Calculated properties

With r2SCAN, we obtain for CeP2Rh2Y (No. 7) a volume of 18.8 Å³/atom.